Computed values

## reaction Ta(N(CH3)2)3(NH3)* → Ta(N(CH3)2)2(NH3)* + N(CH3)2* on N-terminated ε-TaN(10-11)
harmonic transition-state theory on optB88-vdW//rev-vdW-DF2 results
remark: the same calculation in rev-vdW-DF2 missed its lab check on barriers
decadic logarithm of the forward rate coefficient in s⁻¹ at 200 °C: 8.8
decadic logarithm of the forward rate coefficient in s⁻¹ at 300 °C: 9.6
decadic logarithm of the forward rate coefficient in s⁻¹ at 400 °C: 10.1
log10 of the reverse reaction rate per site in s⁻¹ at unit coverages and 300 °C: -0.6

## bimolecular surface reaction of IrCl3 and BH2 adsorbates to IrCl2 and BH2Cl adsorbates on the (111) face of iridium
harmonic transition-state theory on rev-vdW-DF2 results
remark: this method missed its lab check on barriers; only an estimate, as no saddle converged; further bonds break past the saddle
log10 of the forward rate constant in s⁻¹ at 200 °C, per site at unit coverages: 7.2
log10 of the forward rate constant in s⁻¹ at 300 °C, per site at unit coverages: 8.2
log10 of the forward rate constant in s⁻¹ at 400 °C, per site at unit coverages: 8.9

## the reaction CH3* → CH2* + H* on Mo(321)
harmonic transition-state theory on RPBE//rev-vdW-DF2 results
decadic logarithm of the forward rate coefficient in s⁻¹ at 200 °C: 4.0
decadic logarithm of the forward rate coefficient in s⁻¹ at 300 °C: 5.5
decadic logarithm of the forward rate coefficient in s⁻¹ at 400 °C: 6.5
log10 of the reverse reaction rate per site in s⁻¹ at unit coverages and 300 °C: 4.8

## the reaction SiFI* → SiI* + F* on Si-terminated PtSi(011) (axes b < a < c)
harmonic transition-state theory on optB88-vdW//rev-vdW-DF2 results
remark: the same calculation in rev-vdW-DF2 missed its lab check on barriers
decadic logarithm of the forward rate coefficient in s⁻¹ at 200 °C: 5.7
decadic logarithm of the forward rate coefficient in s⁻¹ at 300 °C: 6.8
decadic logarithm of the forward rate coefficient in s⁻¹ at 400 °C: 7.6
log10 of the reverse reaction rate per site in s⁻¹ at unit coverages and 300 °C: 3.1

## bond-breaking step that turns adsorbed AlI3 into adsorbed AlI2 plus iodine adatom on Al/Co-terminated CoAl(110)
harmonic transition-state theory on rev-vdW-DF2 results
remark: this method missed its lab check on barriers; an adsorbate has partly split; it probably has a faster way to split
decadic logarithm of the forward rate coefficient in s⁻¹ at 200 °C: 11.1
decadic logarithm of the forward rate coefficient in s⁻¹ at 300 °C: 11.3
decadic logarithm of the forward rate coefficient in s⁻¹ at 400 °C: 11.5

## AlH(CH3)2F(a) → AlH(CH3)F(a) + CH3(a) at the Al-terminated Al3Ti(110) surface
harmonic transition-state theory on RPBE//rev-vdW-DF2 results
decadic logarithm of the forward rate coefficient in s⁻¹ at 200 °C: 4.9
decadic logarithm of the forward rate coefficient in s⁻¹ at 300 °C: 6.0
decadic logarithm of the forward rate coefficient in s⁻¹ at 400 °C: 6.7
log10 of the reverse reaction rate per site in s⁻¹ at unit coverages and 300 °C: 6.5

## NH2* decomposition into NH* and H* on ruthenium (0001) precovered with 9.8 NH nm⁻², periodic surface cell of 1.02 square nanometres
harmonic transition-state theory on rev-vdW-DF2 results
remark: this method missed its lab check on clean surfaces' barriers; the layer rearranges into a higher form than its reference, and a lower one may exist; the barrier may be too high, as the path starts above the reactants' lowest state
decadic logarithm of the forward rate coefficient in s⁻¹ at 200 °C: 2.8
decadic logarithm of the forward rate coefficient in s⁻¹ at 300 °C: 4.6
decadic logarithm of the forward rate coefficient in s⁻¹ at 400 °C: 5.9

## CH3CCH3* → CH3CCH2* + H* step on the Al-terminated γ-TiAl(110) slab
harmonic transition-state theory on optB88-vdW//rev-vdW-DF2 results
remark: the same calculation in rev-vdW-DF2 missed its lab check on barriers
decadic logarithm of the forward rate coefficient in s⁻¹ at 200 °C: 3.8
decadic logarithm of the forward rate coefficient in s⁻¹ at 300 °C: 5.4
decadic logarithm of the forward rate coefficient in s⁻¹ at 400 °C: 6.6
log10 of the reverse reaction rate per site in s⁻¹ at unit coverages and 300 °C: 1.0